AlB3P4 (space group Pmm2) / r2SCAN+D3(BJ) / crystal density 2.121 g/cm³ / ⟨d_NN⟩ 1.909 Å / length of lattice vector a 3.340 Å / b 7.207 Å / cell parameter along the c axis 5.961 Å / mean first-shell distance at the P site 1.911 Å
ordered Cd0.5Hg0.5BeS2 (space group P3m1) / DFT-PBEsol / crystal density 4.963 g/cm³ / ⟨d_NN⟩ 2.230 Å / length of lattice vector a 3.730 Å / cell parameter along the c axis 12.75 Å / ⟨d⟩ from the Be site to its 4 NNs 2.199 Å
hexagonal Na3P / DFT-PBEsol / crystal density 1.798 g/cm³ / ⟨d_NN⟩ 2.869 Å / length of lattice vector a 4.928 Å / cell parameter along the c axis 8.777 Å / ⟨d⟩ from the P site to its 11 NNs 3.055 Å [experimental value: density = 1.74 g/cm³ (hexagonal, calculated density), a = 4.99 Å (Na3As type)]
BaSrRu2O6 (space group P4/mmm), at 3 GPa / DFT-PBEsol / crystal density 7.178 g/cm³ / ⟨d_NN⟩ 2.118 Å / ⟨d⟩ from the Ru site to its 6 NNs 1.963 Å
Ga3PSb2 (space group I-4m2) / DFT-PBEsol / crystal density 5.247 g/cm³ / ⟨d_NN⟩ 2.523 Å / length of lattice vector a 4.164 Å / cell parameter along the c axis 17.65 Å / ⟨d⟩ from the Ga site to its 4 NNs 2.552 Å
Co3Fe (space group R-3m) / DFT-PBEsol / crystal density 9.125 g/cm³ / ⟨d_NN⟩ 2.450 Å / length of lattice vector a 2.465 Å / cell parameter along the c axis 24.14 Å / ⟨d⟩ from the Co site to its 12 NNs 2.461 Å
zinc-blende GaN (space group F-43m) / DFT (LDA) / crystal density 6.266 g/cm³ / ⟨d_NN⟩ 1.932 Å / length of lattice vector a 4.461 Å / ⟨d⟩ from the N site to its 4 NNs 1.932 Å [experimental value: density = 6.095 g/cm³ (zincblende), a = 4.53 Å (zincblende)]
AgLi7O4 (space group R-3m) / DFT-PBE / crystal density 2.377 g/cm³ / ⟨d_NN⟩ 1.830 Å / length of lattice vector a 6.008 Å / cell parameter along the c axis 14.78 Å / ⟨d⟩ from the Li site to its 2 NNs 1.815 Å
GeSi2 (space group P3m1) / DFT-PBE / crystal density 3.309 g/cm³ / ⟨d_NN⟩ 2.397 Å / length of lattice vector a 3.935 Å / cell parameter along the c axis 9.638 Å / ⟨d⟩ from the Ge site to its 4 NNs 2.420 Å
BiPd (space group P21/c) / DFT-r2SCAN / crystal density 12.19 g/cm³ / ⟨d_NN⟩ 2.865 Å / length of lattice vector a 5.648 Å / b 10.80 Å / cell parameter along the c axis 5.723 Å / ∠(a, c) of the conventional cell 99.88 deg [experimental value: BiPd (sobolevskite, P63/mmc): density = 11.88 g/cm³ (X-ray density)]
In2AlN2Sb (space group I-4m2) / DFT-PBE / crystal density 5.960 g/cm³ / ⟨d_NN⟩ 2.232 Å / length of lattice vector a 3.267 Å / cell parameter along the c axis 21.22 Å / ⟨d⟩ from the N site to its 4 NNs 2.052 Å
Ti3Ta2Pt4Cu (space group P4mm) / DFT-PBEsol / crystal density 14.84 g/cm³ / ⟨d_NN⟩ 2.745 Å / length of lattice vector a 2.782 Å / cell parameter along the c axis 19.50 Å / mean first-shell distance at the Pt site 2.880 Å
ScCr2 (space group P63/mmc) / DFT-r2SCAN / crystal density 5.596 g/cm³ / ⟨d_NN⟩ 2.619 Å / length of lattice vector a 5.046 Å / cell parameter along the c axis 8.018 Å / ⟨d⟩ from the Sc site to its 16 NNs 2.963 Å
ordered Mg0.5Cd0.5GeO2 (space group P4mm) / DFT (LDA) / crystal density 5.911 g/cm³ / ⟨d_NN⟩ 2.070 Å / length of lattice vector a 3.030 Å / cell parameter along the c axis 10.59 Å / ⟨d⟩ from the Ge site to its 6 NNs 2.394 Å
SrMgHfTiO6 (space group F-43m) / DFT-PBEsol / crystal density 5.764 g/cm³ / ⟨d_NN⟩ 2.117 Å / length of lattice vector a 7.939 Å / ⟨d⟩ from the Sr site to its 12 NNs 2.807 Å
RuAg (space group P63/mmc) / DFT-PBEsol / crystal density 11.65 g/cm³ / ⟨d_NN⟩ 2.707 Å / length of lattice vector a 2.707 Å / cell parameter along the c axis 9.385 Å / ⟨d⟩ from the Ru site to its 12 NNs 2.763 Å
Zr2CN (space group Pmmn) / DFT-r2SCAN / crystal density 6.888 g/cm³ / ⟨d_NN⟩ 2.307 Å / length of lattice vector a 3.264 Å / b 5.447 Å / cell parameter along the c axis 11.31 Å
SbIn3O6 (space group R3) / DFT-PBEsol / crystal density 7.007 g/cm³ / ⟨d_NN⟩ 2.157 Å / length of lattice vector a 5.627 Å / cell parameter along the c axis 14.58 Å / ⟨d⟩ from the Sb site to its 6 NNs 2.289 Å
AuAgAl4 (space group Cccm) / DFT-PBEsol / crystal density 6.647 g/cm³ / ⟨d_NN⟩ 2.656 Å / length of lattice vector a 5.361 Å / b 8.687 Å / cell parameter along the c axis 8.856 Å / ⟨d⟩ from the Ag site to its 10 NNs 2.716 Å
MgF2 (space group P6222) / DFT-PBEsol / crystal density 1.572 g/cm³ / ⟨d_NN⟩ 1.866 Å / length of lattice vector a 5.913 Å / cell parameter along the c axis 6.521 Å / ⟨d⟩ from the Mg site to its 4 NNs 1.866 Å [experimental value: MgF2 (tetragonal, P42/mnm): density = 3.177 g/cm³ (single crystal, 298 K)]
In2AlSb3 (space group I-4m2) / DFT-PBEsol / crystal density 5.257 g/cm³ / ⟨d_NN⟩ 2.751 Å / length of lattice vector a 4.530 Å / cell parameter along the c axis 19.15 Å / ⟨d⟩ from the In site to its 4 NNs 2.809 Å
Zn2STe (space group P3m1), P3m1 order with 38% unlike pairs / DFT-PBE / crystal density 4.906 g/cm³ / ⟨d_NN⟩ 2.448 Å / length of lattice vector a 4.108 Å / cell parameter along the c axis 26.90 Å
VNbN2 (space group P63/mmc) / DFT-PBE / crystal density 7.301 g/cm³ / ⟨d_NN⟩ 2.118 Å / length of lattice vector a 2.842 Å / cell parameter along the c axis 11.17 Å / ⟨d⟩ from the Nb site to its 6 NNs 2.236 Å
GeBiInTe4 (space group I-4m2) / DFT-PBE / crystal density 6.576 g/cm³ / ⟨d_NN⟩ 3.032 Å / length of lattice vector a 6.172 Å / cell parameter along the c axis 12.02 Å / ⟨d⟩ from the In site to its 6 NNs 3.070 Å